Formula	Symmetry	System	Theory	Remark	Result
Mg₆Cd₂InSe₉	P1	-	HSEsol	-	computed band gap 1.17 eV
SrCrO₃ (strontium chromite)	P4/mmm	-	r²SCAN+U	-	modulus of rigidity 118 GPa; Young's modulus E 293 GPa
Zn₂GaO₂N	Cmc2₁	-	r²SCAN	-	self-trapped hole (STH) level above Ev 0.45 eV; self-trapping energy of the hole polaron 0.08 eV
SmRuGe	Pnma	-	r²SCAN	-	E_f -0.73 eV/atom
YMg15	P3m1	-	r²SCAN	-	theoretical density 2.01 g/cm3; formation energy with respect to competing phases 30 meV per atom; cohesion energy 1.86 eV/atom; density of states at the Fermi energy 0.42 per eV per atom
Na₂PdPtIn	P3m1	(0001) surface	RPBE	on the second side of (0001), C next to Na and Pt, O to In and Na	RPBE energy of CO₂ fragments coadsorbed on neighboring sites 0.49 eV
Ca₅Ni₄V₆O₂₄	I4₁22	-	HSE	the magnetic order is undecided	total magnetic moment per atom 0.00 μB per atom
Y₂Cu₅Be₂Al₃	Pmmn	-	r²SCAN	-	total magnetic moment per atom 0.00 μB per atom
Mg₂V₂O₇ (magnesium pyrovanadate)	C2/m	interstitial He atom (Heᵢ)	r²SCAN	-	single-atom helium binding energy in the host -0.65 eV; partial atomic volume of a single added He atom 3.1 Å^3; net cell magnetic moment change ΔM for one added He atom 0.00 Bohr magnetons
Ta₈SnBi	P4mm	-	r²SCAN+rVV10	-	E_f 0.05 eV/atom
BaZr₄Tc₃As	P4/nmm	-	r²SCAN	-	surface energy of the most stable facet and termination 0.24 J m-2; electron work function for the energetically most favorable surface orientation and termination 2.28 eV
W19Co2Si3	C2/m	-	a learned potential, on a structure that the potential relaxed and DFT didn't	-	volume of the MLFF-optimized structure without DFT optimization 14.82 Å3/atom; E_f (MLIP energy and geometry, not DFT-relaxed) 0.013 eV/atom; MLIP energy above competing phases (MLIP-relaxed structure, no DFT relaxation) 128 meV per atom
Ce₂ZrO₆	C2/c	-	HSE	-	computed band gap 3.58 eV
Li2Te2O5	Pbcn	(010) surface	r²SCAN	-	γ_surf 0.24 J m-2
Mn3O2(TeO3)2	C2	-	r²SCAN+U+rVV10	the magnetic order is undecided	maximum local magnetic moment 4.12 Bohr magnetons; saturation magnetisation μ_0M_s 0.20 T; magnetic energy difference ΔE = E_other − EFM (lowest-energy other order) -19.5 meV per magnetic atom
CoNi₃Pt₂	C2/m	-	r²SCAN	-	total magnetic moment per atom 0.84 μB per atom